Computed values

wurtzite AlN in P63mc, Mn on Al's site, charge +1, spin 3/2, about Cs symmetry, nucleus: Al with 4 N at 1.87 to 1.93 Å, 3.15 Å from the atom with the most spin, mean of 2 alike; r2SCAN on HSE06 geometries; ²⁷Al quadrupolar coupling constant: 4.15 MHz; net spin within the atom's Voronoi cell: 0.011 electrons
α-Al2O3 in R-3c, Hf_{Al}–Zr_{Al} center, charge +1, spin 1/2, about C3 symmetry, nucleus: Al with 6 O at 1.81 to 2.01 Å, 3.65 Å from the atom with the most spin, mean of 3 alike; DD-PBE0 on HSE06 geometries; ²⁷Al quadrupolar coupling constant: 2.65 MHz; net spin within the atom's Voronoi cell: 0.001 electrons